ordered Hf0.5Zr0.5O2 in Pc, nearest-neighbor Ta_Hf–C_O pair, polar orthorhombic phase, alternating Hf/Zr (001) layers, charge state -3, O site coordinated by 2 Hf (2.13–2.25 Å) and 2 Zr (2.13–2.26 Å) by DFT (r2SCAN) (remark: such values missed their lab check, which had only other elements) → initial-state Zr 3d core-level binding energy shift relative to the pristine crystal for an atom 2.6 Å from the defect center -0.91 eV, initial-state Hf 4f core-level binding energy shift relative to the pristine crystal for an atom 2.6 Å from the defect center -0.82 eV, initial-state Zr 3d core-level binding energy shift relative to the pristine crystal for an atom 2.8 Å from the defect center -0.94 eV, initial-state Zr 3d core-level binding energy shift relative to the pristine crystal for an atom 3.5 Å from the defect center -1.12 eV, initial-state Hf 4f core-level binding energy shift relative to the pristine crystal for an atom 3.8 Å from the defect center -0.57 eV, initial-state Zr 3d core-level binding energy shift relative to the pristine crystal for an atom 4.2 Å from the defect center -0.61 eV